DFT results

EuSc3(BO3)4 (space group C2/c) by r²SCAN => E_form -3.20 eV atom⁻¹